DFT results

LiSrHTa2O7 in Ama2, No. 40, substitutional Ru on the Ta site (6-fold site), 12.5% Ru substitution
functional: HISS
calculated widest gap near the Fermi level: 2.989 eV
calculated gap between filled and empty levels: 2.989 eV
net spin moment of the cell: 3 μB